Calculated properties

1. H₂SO₄-induced splitting of the Si–N bond in a water-solvated silicon nitride cluster (Si(NHSiH₃)₂(OH)-NHSiH₃), reactants plus 3 explicit H2O, preformed etchant complex conc. 1 M, associative mechanism: ωB97M-V/SMD//B3LYP-D4 (remark: this method missed its lab check) Gibbs free energy change from the isolated reactants to transition state 3 (silicon–nitrogen bond scission) at 25 °C 7.6 kJ/mol, Gibbs energy ΔG of the post-reactive complex relative to the reactants at infinite separation (25 °C) -43.2 kJ/mol
2. monoclinic HfO₂(1̄11) with hydroxyl coverages of 2.3 OH/nm² (terminal) and 2.3 OH/nm² (bridging), reaction O-H* + Zr(NMe2)4 → O-Zr(NMe2)3* + HNMe2 (first ligand exchange), 1.31 nm² surface cell: r²SCAN+rVV10 r(Zr-O), bond formed, in the product geometry 1.93 Å
3. dissociative electron capture by gaseous GaH₃(OH₂) to give GaH₂(OH₂) + H⁻: PBE0-D3(BJ)//ωB97X-D3(BJ) (remark: not checked against measurements) 0 K thermochemical limit for the reaction 2.77 eV
4. clean W(110) vs. a-Si₃N₄ bearing 4.3 NH₂/nm² and 4.3 NH/nm², initial uptake of methoxo(methyl)bis(methylcyclopentadienyl)hafnium after the inhibitor acetic acid (100 Pa; a full layer wherever it stays), P_prec = 10 Pa: transition-state theory on rev-vdW-DF2//r²SCAN+rVV10 (no better than guessing on published processes) (remark: this method missed its lab check on sticking probabilities; first steps on ideal surfaces, not a film's selectivity; one patch of a glass that a learned potential made; the slab has a lower form; this approach missed its lab check on selectivity; uptake on Si3N4 may be too low; uptake on W(110) is rough) log10 of the relative uptake rate on W(110) versus Si₃N₄ at 150 °C -28.8, log10 of the relative uptake rate on W(110) versus Si₃N₄ at 250 °C -23.2, log10 of the relative uptake rate on W(110) versus Si₃N₄ at 350 °C -19.3
5. cubic zinc-blende AlN with 16.7% of the cations substituted by B, fully relaxed, single Al₄₀B₈N₄₈ SQS: HSE06 on r²SCAN+rVV10 geometries (remark: not checked against measurements) E_VBM − E_VBM(wurtzite), aligned at the anions -0.15 eV, CBM relative to wurtzite CBM (aligned at the anions) -1.68 eV
6. Mo(CO)₆* → Mo(CO)₅* + CO* on Mo(111): optB88-vdW//rev-vdW-DF2 (remark: the same calculation in rev-vdW-DF2 missed its lab check) activation energy from the adsorbed reactant 0.06 eV, apparent activation energy relative to the gas-phase reactant -4.06 eV
7. an isolated pair of neutral Br and W atoms, lowest electronic state found, head-on collision, by centre-of-mass energy: scalar-relativistic ωB97M-V (remark: not checked against measurements) distance of closest approach at 300 eV 0.919 Å, distance of closest approach at 1000 eV 0.679 Å, distance of closest approach at 3000 eV 0.503 Å
8. an isolated pair of neutral Te and Hf atoms, lowest electronic state found: scalar-relativistic r²SCAN excitation energy from the lowest to the next electron configuration found at 1.4 Å 0.78 eV, excitation energy from the lowest to the next electron configuration found at 1.5 Å 0.12 eV, excitation energy from the lowest to the next electron configuration found at 1.6 Å 0.18 eV, excitation energy from the lowest to the next electron configuration found at 1.8 Å 0.19 eV, excitation energy from the lowest to the next electron configuration found at 2 Å 0.30 eV, excitation energy from the lowest to the next electron configuration found at 2.2 Å 0.31 eV